| Formula | Space group | Theory | Result |
|---|---|---|---|
| Cu3CdFe4O12 | Im-3 | r²SCAN+U | orbital-resolved DOS at EF for Cu 3d (eV⁻¹ per Cu atom) 0.032; orbital-resolved DOS at EF for Cd 4d (eV⁻¹ per Cd atom) 0.001; orbital-resolved DOS at EF for Fe 3d (eV⁻¹ per Fe atom) 0.097; orbital-resolved DOS at EF for O 2p (eV⁻¹ per O atom) 0.11 |
| Cu2InS3 | Cc | DFT-r2SCAN | orbital-resolved DOS at EF for Cu 3d (eV⁻¹ per Cu atom) 0.65; orbital-resolved DOS at EF for In 5s (eV⁻¹ per In atom) 0.012; orbital-resolved DOS at EF for In 5p (eV⁻¹ per In atom) 0.042; orbital-resolved DOS at EF for S 3p (eV⁻¹ per S atom) 0.49 |
| CdNi₂Pr₂ | P4/mbm | DFT-r2SCAN | orbital-resolved DOS at EF for Pr 5d (eV⁻¹ per Pr atom) 0.81; orbital-resolved DOS at EF for Ni 3d (eV⁻¹ per Ni atom) 0.40; orbital-resolved DOS at EF for Cd 4d (eV⁻¹ per Cd atom) 0.008 |
| Mg3Pd2Sn2 | C2/m | DFT-r2SCAN | orbital-resolved DOS at EF for Pd 4d (eV⁻¹ per Pd atom) 0.16; orbital-resolved DOS at EF for Sn 5s (eV⁻¹ per Sn atom) 0.059; orbital-resolved DOS at EF for Sn 5p (eV⁻¹ per Sn atom) 0.44 |
| HoMnSi | Pnma | DFT-r2SCAN | orbital-resolved DOS at EF for Ho 5d (eV⁻¹ per Ho atom) 0.99; orbital-resolved DOS at EF for Mn 3d (eV⁻¹ per Mn atom) 0.83; orbital-resolved DOS at EF for Si 3p (eV⁻¹ per Si atom) 0.15 |
| NbTa₃Ti | C2/m | DFT-r2SCAN | orbital-resolved DOS at EF for Ti 3d (eV⁻¹ per Ti atom) 1.58; orbital-resolved DOS at EF for Ta 5d (eV⁻¹ per Ta atom) 1.06; orbital-resolved DOS at EF for Nb 4d (eV⁻¹ per Nb atom) 0.90 |
| As₂GaNi₇Te₂ | I4/mmm | DFT-r2SCAN | orbital-resolved DOS at EF for Te 5p (eV⁻¹ per Te atom) 0.47 |
| BaCu₂Mg | P6₃/mmc | DFT-r2SCAN | orbital-resolved DOS at EF for Ba 5d (eV⁻¹ per Ba atom) 0.92; orbital-resolved DOS at EF for Cu 3d (eV⁻¹ per Cu atom) 0.065 |